Simulation summary

| Compound | Symmetry | System | Method | Theoretical Eg (direct) [eV] |
|---|---|---|---|---|
| germanium disulphide | #122 | at p = 6 GPa | DD-r2SCANH | 3.532 |